First-principles data

Cs2 La2 S1 Se3 (P3m1, trigonal), under biaxial strain of -0.75% in the (0001) plane
functional: WC
energy difference ΔE with respect to the unstrained lattice: 0.843 meV atom⁻¹
mean biaxial stress (tension positive): -0.547 GPa

H2 I2 O1 Pb2 S1 (Cm, monoclinic)
functional: r2SCAN+rVV10
E_form: -0.85 eV/atom

Ag1 Au1 Ba1 O4 Sr1 (P-1, triclinic)
functional: GGA-PBEsol
remark: doubtful
mean clamped-ion dielectric constant: 8.189
orientationally averaged refractive index in the long-wavelength limit: 2.862

F1 Ti1 (R-3m, rhombohedral), under biaxial strain of -1% in the (0001) plane
functional: rVV10
DOS within ~0.2 eV of EF: 0.350 states/eV per atom
average vF: 1.679 10⁵ m/s
energy difference ΔE with respect to the unstrained lattice: 2.108 meV atom⁻¹
mean biaxial stress (tension positive): -2.542 GPa

Y3Cu2PdIn3 (P-62m)
functional: PET-MAD-S 1.6 (machine-learned potential)
remark: doubtful: it relaxed to a cell whose proportions differ from the given one's by over 8%
θD^el: 255.1 K

Zn2CdGe3As6 (C2)
functional: r²SCAN
lowest zone-center optical phonon frequency (negative if imaginary): 57.71 cm-1

As1 Ir2 O8 P1 (Imm2, orthorhombic)
functional: rMS-RPBEl
remark: doubtful: the cell and its end members may not have kept one structure
energy of mixing ΔE_mix (reference states: IrAsO4 and IrPO4, both in space group I41md): 11.02 meV atom⁻¹

Y3AsS2 (P-3m1)
functional: BEEF-vdW
volume: 22.5 Å3/atom